{"compound": "baddeleyite-type HfO2", "system": "point defect Hf_{i}, total spin moment of 1 μB in the +1 charge state and 0 μB in the 0 charge state, with a metastable structure in the +1 charge state", "method": "r2SCAN", "remark": "such barriers missed their lab check, and real ones can be far lower", "height of the crossing point above the initial-state minimum in the configuration coordinate diagram, electron capture at q = +1 [eV]": 0.01, "Marcus barrier for electron capture in charge state +1 [eV]": 0.00}
{"compound": "beta-Si3N4", "space_group": "P63/m", "system": "interstitial H, net spin 0 μB at charge +1 and 1 μB at charge 0, in a metastable form at charge +1", "method": "HSE06", "remark": "a lower electronic state was found; one charge is never the lowest (negative U); the carrier changes its orbital on the way; one vibration describes it poorly; from an extrapolated curve; such barriers missed their lab check, and real ones can be far lower", "height of the crossing point above the initial-state minimum in the configuration coordinate diagram, electron capture at q = +1 [eV]": 0.10, "Marcus barrier for electron capture in charge state +1 [eV]": 0.14, "non-radiative hole-capture barrier by Marcus theory, starting from charge state 0 [eV]": 0.00}